- otherwise H-saturated 4H-SiC(000-1), reaction SiHCl(g) → SiHCl* (addition to dangling bonds; one Si atom bonds to the bare site) at a bare C atom, C-H at a neighbouring site, 0.98 nm² periodic surface cell: rev-vdW-DF2//r²SCAN+rVV10 (remark: not checked against measurements) reaction energy (from the separated reactants to the product) -2.87 eV
- hydrogenated amorphous silicon nitride (SiN:H) with 20% H (modelled as Si44N62H26), reaction Si-H + HBr → Si-Br + H2 of one molecule with one Si-H bond, at one 1.48 Å bond picked as typical, with the attacked Si bonded to 2 H and 2 N, and the leaving H to 1 Si: r²SCAN on r²SCAN+rVV10 geometries (remark: the same calculation in r2SCAN+rVV10 missed its lab check on reaction energies; the glass is a bond-switching model) reaction energy (from the free gas and the empty glass, with the by-product removed to the gas, negative if favourable) 0.12 eV
- the reaction Al(dmap)I2* → AlI2* + dmap* on Al-terminated θ-CuAl2(001), dmap: 1-dimethylamino-2-propoxide: optB88-vdW//rev-vdW-DF2 (remark: this method puts whole depositions too far uphill) reaction energy (each species adsorbed separately) 0.12 eV
- reaction MoCp2Cl2* + H* → MoCp2Cl* + HCl* on Mo(110): optB88-vdW//rev-vdW-DF2 (remark: this method puts whole depositions too far uphill) reaction energy (each species adsorbed separately) -0.63 eV
- elementary step AlBrI2* → AlI2* + Br* on the Al-terminated (110) surface of γ-TiAl: r²SCAN+rVV10//rev-vdW-DF2 (remark: this method puts whole depositions too far uphill; the slab's lower magnetic state isn't used) reaction energy (each species adsorbed separately) 0.03 eV
- transfer of one oxygen atom from adsorbed MoO(NH)(OH)Cl2 to the Mo/N-terminated β-Mo2N(001) surface to leave adsorbed Mo(NH)(OH)Cl2: RPBE//rev-vdW-DF2 (remark: this method puts whole depositions too far uphill; the program warned about an electronic state) reaction energy (each species adsorbed separately) 0.12 eV
- β-Si3N4(0001) with 6.0 NH2 and 6.0 NH per nm², etch step (*N)2SiF2 + H2O(g) → (*N)SiF2(OH) + *NH (H2O breaking the Si-N back bond; once the site has reacted with 1 HF; the site also has a dative bond to *NH2), 1.50 nm² cell: r²SCAN+rVV10 (remark: not checked against measurements; other bonds change too) reaction energy (from the separated reactants to the product, at the best site found) -1.30 eV
- Rh(CH3)(PF3)2* + H* -> Rh(PF3)2* + CH4* on Rh (111): optB88-vdW//rev-vdW-DF2 (remark: this method puts whole depositions too far uphill) reaction energy (each species adsorbed separately) -0.12 eV
- SiH3SiH2(a) → SiH3(a) + SiH2(a) on the Si-terminated (111) surface of TiSi2 with the C54 structure: optB88-vdW//rev-vdW-DF2 (remark: not checked against measurements) reaction energy (each species adsorbed separately) -0.11 eV
- surface reaction RuO3(OH)_ads → RuO3_ads + OH_ads over Ru(0001): RPBE//rev-vdW-DF2 (remark: this method puts whole depositions too far uphill) reaction energy (each species adsorbed separately) -0.70 eV
- amorphous phase of HfO2, reaction Hf-O + H2 → Hf-H + H-O of one molecule with one Hf-O bond, lowest of all such bonds tested: r²SCAN+rVV10 (remark: this method missed its lab check on reaction energies; a learned potential made the glass; the search is unsure in glasses with a metal; the attacked bond doesn't fully break) reaction energy (from the free gas and the empty glass, negative if favourable) 0.14 eV
- a-SiO2 slab with 4.1 surface OH per nm², reaction hexyne → C6H10(HO)* (in which the surface's Si-O bond parts, with what it took from the surface in brackets; hexyne = 3-hexyne), A = 1.45 nm² per cell: r²SCAN+rVV10 (remark: not checked against measurements; one patch of a glass that a learned potential made; the slab has a lower form) reaction energy (from the separated reactants to the adsorbed products, with the surface annealed) -0.95 eV
- amorphous Al2O3 with 7.2 F per nm², reaction F* + aniline → NHPh* + HF, 1.11 nm² cell: ωB97M-V//r²SCAN+rVV10 (remark: not checked against measurements; one patch of a glass that a learned potential made; the slab has a lower form) reaction energy (from the separated reactants to the adsorbed products) 0.19 eV, reaction energy (from the separated reactants to the separated products) 0.55 eV, desorption energy of the gaseous product 0.36 eV
- the reaction Ru(C6H6)(chd)* → Ru(chd)* + C6H6* on Al-terminated RuAl(100), chd: 1,3-cyclohexadiene: r²SCAN+rVV10//rev-vdW-DF2 (remark: this method puts whole depositions too far uphill) reaction energy (each species adsorbed separately) -2.21 eV
- the reaction CH2CHCHCHCHCHCC* → CHCHCHCC* + CH2CHCH* on Cu(111): RPBE//rev-vdW-DF2 (remark: not checked against measurements) reaction energy (each species adsorbed separately) 1.48 eV
- splitting of chemisorbed SiH3I into adsorbed SiH2I and a hydrogen adatom on Si-terminated Mo3Si(110): optB88-vdW//rev-vdW-DF2 (remark: not checked against measurements) reaction energy (each species adsorbed separately) 0.22 eV
- reaction star-C4* → CCC* + C* on Si-terminated tetragonal WSi2(112), star-C4: three bare carbon atoms around a fourth: rev-vdW-DF2 (remark: not checked against measurements; the surface itself rearranges) reaction energy (each species adsorbed separately) -0.37 eV
- bare TiN(100) slab, reaction [C2H3O2]* + HfCl4 → Cl* + [C2H3O2]HfCl3* at a full inhibitor layer of acetic acid (bound by AcOH → C2H3O2* + ½ H2; 5.6 per nm²), A = 1.78 nm² per cell: optB88-vdW//r²SCAN+rVV10 (remark: not checked against measurements; in the adsorbed product the ligand only bridges to the surface; other bonds change too) reaction energy (from the separated reactants to the adsorbed products) -0.89 eV
- a-MoO3 with 4.1 OH/nm² (Mo native oxide model), reaction O-H* + HfCpCl3 → O-Hf(C5H5)Cl2* + HCl (HfCpCl3 = trichloro(cyclopentadienyl)hafnium), A = 1.46 nm² per cell: r²SCAN+rVV10 (remark: not checked against measurements; one patch of a glass that a learned potential made) reaction energy (from the separated reactants to the adsorbed products) -0.60 eV, reaction energy (from the separated reactants to the separated products) 0.01 eV, desorption energy of the gaseous product 0.61 eV
- NH* → H* + N* on Al/Ni-terminated NiAl(110): r²SCAN+rVV10//rev-vdW-DF2 (remark: not checked against measurements) reaction energy (each species adsorbed separately) 0.34 eV
- splitting of adsorbed CH3CCH into adsorbed CH3CC and one hydrogen adatom on the nitrogen-terminated (10-11) plane of epsilon-phase TaN: r²SCAN+rVV10//rev-vdW-DF2 (remark: not checked against measurements) reaction energy (each species adsorbed separately) 0.02 eV
- otherwise clean Ge(001)-2×1 with one Sn atom at the other end of the first atom's dimer, reaction Cl* + H* → HCl(g) (recombinative desorption) at neighbouring atoms of two dimers in one row (Ge-Cl and Ge-H), A = 2.56 nm² per surface cell: rev-vdW-DF2//r²SCAN+rVV10 (remark: not checked against measurements) reaction energy (to the separated products) 1.48 eV, reaction energy (to the adsorbed products, before desorption) 1.15 eV, desorption energy of the gaseous product 0.34 eV
- Si42C10O64 model of amorphous silicon oxycarbide containing 9 at.% carbon and no hydrogen, reaction Si-C + NH3 → Si-NH2 + H-C of one molecule with one Si-C bond, at one 1.96 Å bond picked for a low product, with the attacked Si bonded to 3 O and 1 C, and the leaving C to 4 Si at angles of 105°, 106° and 127° to the bond: rev-vdW-DF2 on r²SCAN+rVV10 geometries (remark: the same calculation in r2SCAN+rVV10 missed its lab check on reaction energies; the glass is a bond-switching model) reaction energy (from the free gas and the empty glass, negative if favourable) -1.63 eV
- methylated silica glass (SiCOH) with equal numbers of methyl groups and Si atoms (simulation cell Si22C22O33H66), reaction Si-O + HBr → Si-Br + H-O of one molecule with one Si-O bond, attack on Si bonded to 3 O and 1 C, cleaving one typical 1.63 Å bond to O that bridges 2 Si at 133°: r²SCAN+rVV10 (remark: this method missed its lab check on reaction energies; the glass is a bond-switching model) reaction energy (from the free gas and the empty glass, negative if favourable) 0.46 eV